Calculations on S atom adsorbed on bare TiN(100) (coverage 0.86 per nm²) with RPBE (remark: a bond of the surface opens) yield a shortest bond from adsorbate S to surface Ti of 2.15 Å.